First-principles data

Q: What does r²SCAN+rVV10 give for the band of the bend of CH bonded to two C and Ir (the 4th highest in wavenumber of 8 such; one mode per cell) at the reacting site after the step O-H* + Ir(EtCp)(cod) → O-Ir(cod)* + EtCpH (cod = 1,5-cyclooctadiene) on α-cristobalite SiO2(101) with 4.9 single silanols per nm² (1.6 nm² cell) (remark: not checked against measurements; the product may have lower forms)?
A: The integrated IR absorption intensity per cell, polarised along the surface normal is 57 km/mol.